Simulation summary

## C₇H₆HgI₂N₂ in No. 14
r2SCAN+rVV10 shifted to the HSE06 gap results
photon energy hν at the 1 per micron onset of direct absorption: 3.41 eV
calculated absorption threshold measured from the band-gap energy: 0.23 eV
photon energy hν at the 10 per micron onset of direct absorption: 3.97 eV
α_dir(589 nm): 0.00 per μm
ideal PCE at 0.5 μm absorber thickness (direct transitions only): 1.5 %

## Ba₃PuZr₂O₉ in No. 164
r2SCAN shifted to the HSE06 gap results
photon energy hν at the 1 per micron onset of direct absorption: 4.90 eV
calculated absorption threshold measured from the band-gap energy: 1.15 eV
photon energy hν at the 10 per micron onset of direct absorption: 5.35 eV
α_dir(589 nm): 0.00 per μm
ideal PCE at 0.5 μm absorber thickness (direct transitions only): 0.1 %

## CaGa₂I₈ in No. 12
r2SCAN+rVV10 shifted to the HSE06 gap results
photon energy hν at the 1 per micron onset of direct absorption: 3.33 eV
calculated absorption threshold measured from the band-gap energy: 0.15 eV
photon energy hν at the 10 per micron onset of direct absorption: 3.79 eV
α_dir(589 nm): 0.00 per μm
ideal PCE at 0.5 μm absorber thickness (direct transitions only): 2.0 %

## Mn₂Ti₃O₈ in No. 12
r2SCAN+U shifted to the HSE06 gap results
photon energy hν at the 1 per micron onset of direct absorption: 3.37 eV
calculated absorption threshold measured from the band-gap energy: 0.42 eV
photon energy hν at the 10 per micron onset of direct absorption: 3.82 eV
α_dir(589 nm): 0.00 per μm
ideal PCE at 0.5 μm absorber thickness (direct transitions only): 2.5 %

## PbAl₂Ti₂O₈ in No. 147
r2SCAN shifted to the HSE06 gap + SOC results
photon energy hν at the 1 per micron onset of direct absorption: 5.32 eV
calculated absorption threshold measured from the band-gap energy: 0.01 eV
photon energy hν at the 10 per micron onset of direct absorption: 5.32 eV
α_dir(589 nm): 0.00 per μm
ideal PCE at 0.5 μm absorber thickness (direct transitions only): 0.0 %

## KCaIBr₂ in No. 63
r2SCAN+rVV10 shifted to the HSE06 gap results
photon energy hν at the 1 per micron onset of direct absorption: 5.61 eV
calculated absorption threshold measured from the band-gap energy: 0.75 eV
photon energy hν at the 10 per micron onset of direct absorption: 6.07 eV
α_dir(589 nm): 0.00 per μm
ideal PCE at 0.5 μm absorber thickness (direct transitions only): 0.0 %

## Cs2V4O9 in P42/m
r2SCAN+U shifted to the HSE06 gap results
photon energy hν at the 1 per micron onset of direct absorption: 3.80 eV
calculated absorption threshold measured from the band-gap energy: 0.00 eV
photon energy hν at the 10 per micron onset of direct absorption: 4.31 eV
α_dir(589 nm): 0.00 per μm
ideal PCE at 0.5 μm absorber thickness (direct transitions only): 0.2 %

## C₄H₇Al₃FN₂O₁₂P₃ in No. 2
r2SCAN+rVV10 shifted to the HSE06 gap results
photon energy hν at the 1 per micron onset of direct absorption: 6.26 eV
calculated absorption threshold measured from the band-gap energy: 0.12 eV
photon energy hν at the 10 per micron onset of direct absorption: 6.28 eV
α_dir(589 nm): 0.00 per μm
ideal PCE at 0.5 μm absorber thickness (direct transitions only): 0.0 %

## Zr(IO₃)₄ in No. 85
r2SCAN+rVV10 shifted to the HSE06 gap results
photon energy hν at the 1 per micron onset of direct absorption: 4.97 eV
calculated absorption threshold measured from the band-gap energy: 0.21 eV
photon energy hν at the 10 per micron onset of direct absorption: 5.21 eV
α_dir(589 nm): 0.00 per μm
ideal PCE at 0.5 μm absorber thickness (direct transitions only): 0.0 %

## NaInOS in No. 26
r2SCAN shifted to the HSE06 gap results
photon energy hν at the 1 per micron onset of direct absorption: 3.24 eV
calculated absorption threshold measured from the band-gap energy: 0.07 eV
photon energy hν at the 10 per micron onset of direct absorption: 3.84 eV
α_dir(589 nm): 0.00 per μm
ideal PCE at 0.5 μm absorber thickness (direct transitions only): 2.6 %

## TlInGeF6 in P3m1
r2SCAN shifted to the HSE06 gap results
photon energy hν at the 1 per micron onset of direct absorption: 4.77 eV
calculated absorption threshold measured from the band-gap energy: 0.11 eV
photon energy hν at the 10 per micron onset of direct absorption: 5.12 eV
α_dir(589 nm): 0.00 per μm
ideal PCE at 0.5 μm absorber thickness (direct transitions only): 0.0 %

## Sc₂NpO₆ in No. 136
r2SCAN shifted to the HSE06 gap results
photon energy hν at the 1 per micron onset of direct absorption: 3.75 eV
calculated absorption threshold measured from the band-gap energy: 0.02 eV
photon energy hν at the 10 per micron onset of direct absorption: 4.69 eV
α_dir(589 nm): 0.00 per μm
ideal PCE at 0.5 μm absorber thickness (direct transitions only): 0.3 %

## NbSbO₅ in No. 15
r2SCAN shifted to the HSE06 gap results
photon energy hν at the 1 per micron onset of direct absorption: 4.67 eV
calculated absorption threshold measured from the band-gap energy: 0.84 eV
photon energy hν at the 10 per micron onset of direct absorption: 5.20 eV
α_dir(589 nm): 0.00 per μm
ideal PCE at 0.5 μm absorber thickness (direct transitions only): 0.0 %

## RbPbPaO₅ in No. 15
r2SCAN shifted to the HSE06 gap results
photon energy hν at the 1 per micron onset of direct absorption: 3.05 eV
calculated absorption threshold measured from the band-gap energy: 0.12 eV
photon energy hν at the 10 per micron onset of direct absorption: 3.75 eV
α_dir(589 nm): 0.00 per μm
ideal PCE at 0.5 μm absorber thickness (direct transitions only): 3.9 %

## C₆H₁₀Cl₂CuN₁₄ in No. 14
r2SCAN+rVV10 shifted to the HSE06 gap results
photon energy hν at the 1 per micron onset of direct absorption: 3.45 eV
calculated absorption threshold measured from the band-gap energy: 0.40 eV
photon energy hν at the 10 per micron onset of direct absorption: 3.45 eV
α_dir(589 nm): 0.00 per μm
ideal PCE at 0.5 μm absorber thickness (direct transitions only): 1.2 %

## YCrWO₆ in No. 163
r2SCAN+U shifted to the HSE06 gap results
photon energy hν at the 1 per micron onset of direct absorption: 3.92 eV
calculated absorption threshold measured from the band-gap energy: 0.20 eV
photon energy hν at the 10 per micron onset of direct absorption: 4.07 eV
α_dir(589 nm): 0.00 per μm
ideal PCE at 0.5 μm absorber thickness (direct transitions only): 0.1 %

## C₁₂H₉ClN₂S in No. 2
r2SCAN+rVV10 shifted to the HSE06 gap results
photon energy hν at the 1 per micron onset of direct absorption: 3.81 eV
calculated absorption threshold measured from the band-gap energy: 0.08 eV
photon energy hν at the 10 per micron onset of direct absorption: 3.90 eV
α_dir(589 nm): 0.00 per μm
ideal PCE at 0.5 μm absorber thickness (direct transitions only): 0.2 %

## C₁₂H₁₅ClO₃ in No. 4
r2SCAN+rVV10 shifted to the HSE06 gap results
photon energy hν at the 1 per micron onset of direct absorption: 5.43 eV
calculated absorption threshold measured from the band-gap energy: 0.06 eV
photon energy hν at the 10 per micron onset of direct absorption: 6.47 eV
α_dir(589 nm): 0.00 per μm
ideal PCE at 0.5 μm absorber thickness (direct transitions only): 0.0 %

## Na₃ScRh₂O₆ in No. 12
r2SCAN shifted to the HSE06 gap results
photon energy hν at the 1 per micron onset of direct absorption: 3.60 eV
calculated absorption threshold measured from the band-gap energy: 0.10 eV
photon energy hν at the 10 per micron onset of direct absorption: 4.11 eV
α_dir(589 nm): 0.00 per μm
ideal PCE at 0.5 μm absorber thickness (direct transitions only): 0.9 %

## Cs₃RbK₂Cl₆ in No. 12
r2SCAN+rVV10 shifted to the HSE06 gap results
photon energy hν at the 1 per micron onset of direct absorption: 6.35 eV
calculated absorption threshold measured from the band-gap energy: 0.03 eV
photon energy hν at the 10 per micron onset of direct absorption: 6.90 eV
α_dir(589 nm): 0.00 per μm
ideal PCE at 0.5 μm absorber thickness (direct transitions only): 0.0 %

## Ge₂VO₆ in No. 15
r2SCAN+U shifted to the HSE06 gap results
photon energy hν at the 1 per micron onset of direct absorption: 2.89 eV
calculated absorption threshold measured from the band-gap energy: 0.07 eV
photon energy hν at the 10 per micron onset of direct absorption: 3.30 eV
α_dir(589 nm): 0.00 per μm
ideal PCE at 0.5 μm absorber thickness (direct transitions only): 4.9 %

## Rb₂Pb(CO₃)₂ in No. 166
r2SCAN shifted to the HSE06 gap results
photon energy hν at the 1 per micron onset of direct absorption: 5.17 eV
calculated absorption threshold measured from the band-gap energy: 0.24 eV
photon energy hν at the 10 per micron onset of direct absorption: 5.28 eV
α_dir(589 nm): 0.00 per μm
ideal PCE at 0.5 μm absorber thickness (direct transitions only): 0.0 %

## PbThF₆ in No. 13
r2SCAN shifted to the HSE06 gap + SOC results
photon energy hν at the 1 per micron onset of direct absorption: 6.64 eV
calculated absorption threshold measured from the band-gap energy: 0.09 eV
photon energy hν at the 10 per micron onset of direct absorption: 6.71 eV
α_dir(589 nm): 0.00 per μm
ideal PCE at 0.5 μm absorber thickness (direct transitions only): 0.0 %

## SrLaScO₄ in No. 36
r2SCAN shifted to the HSE06 gap results
photon energy hν at the 1 per micron onset of direct absorption: 5.72 eV
calculated absorption threshold measured from the band-gap energy: 0.33 eV
photon energy hν at the 10 per micron onset of direct absorption: 6.07 eV
α_dir(589 nm): 0.00 per μm
ideal PCE at 0.5 μm absorber thickness (direct transitions only): 0.0 %